Simulation summary

Formula, Symmetry, System, Method, Remark, Result, lab value
Sc2Te3, C2/c, -, DFT (PBEsol), doubtful, a 9.733 Å, -
gallium nitride, -, +1.2% (11-20) biaxial strain, DFT (PBEsol), -, a 3.205 Å; lattice constant c 5.246 Å; density 6.019 g/cm3; average nearest-neighbor distance 1.952 Å; minimum first-shell coordination distance d_min of Ga 1.952 Å; distance from Ga to its farthest first-shell neighbor 1.968 Å, "unstrained GaN (P63mc): a = 3.189, c = 5.186 Å (300 K); unstrained GaN (wurtzite, P63mc): density = 6.15 g/cm³"